Within HISS, a Sc substitutional on Hf in monoclinic hafnium(IV) oxide (space group P2$_{1}$/c) (net spin moment: 1 μB for charge 0, 0 μB for charge -1) (remark: the same atoms are lower as another defect; such values missed their lab check) is found to have an effective phonon energy ħΩ in charge state 0, along the 0/-1 configuration coordinate of 30 meV, a reorganisation energy λ for q = -1, starting at the q = 0 equilibrium geometry of 1.47 eV, a Huang–Rhys factor for lattice relaxation after the charge-state change 0 → -1, evaluated in charge state -1 of 40, an effective phonon energy ħΩ in charge state -1, along the 0/-1 configuration coordinate of 32 meV and a PL band width W(0 K) for electron capture by the 0 state of 0.57 eV.